DFT results

* substitutional Si on the C site near the SiO₂/4H-SiC(112̄0) interface, 4H-SiC region, 6.8 Å from interface no. 2, 4 Si in the site's first coordination shell: HSE06 (remark: one site in one model; one charge is only metastable; this method missed its lab check) vertical transition level for charge +2 to +1 above the VBM of 4H-SiC 0.12 eV, reorganisation energy released in charge state +1 after vertical charge transition from +2 0.30 eV, ΔQ between the relaxed geometries of charge states +2 and +1 0.8 amu^½ Å